Computed values

When trigonal V₂BaSiO₈ (P3̄) is calculated with DFT (r2SCAN), the mean phonon frequency (Ba) is 84 cm-1, the mean phonon frequency (V) is 435 cm-1, the mean phonon frequency (Si) is 473 cm-1 and the mean phonon frequency (O) is 465 cm-1.
When trigonal NiBiIO₆ (P3̄1c) is calculated with DFT (r2SCAN), the mean phonon frequency (Bi) is 91 cm-1, the mean phonon frequency (Ni) is 235 cm-1, the mean phonon frequency (I) is 270 cm-1 and the mean phonon frequency (O) is 428 cm-1.